DFT results

AuK₃Se₂ [R-3c, no. 167] | GW (G0W0 from HSE06) | calculated bandgap 4.09 eV
Ga₃NiSc₃Si₂ [P-62m, no. 189] | DFT (PBEsol) | calculated bandgap 0.00 eV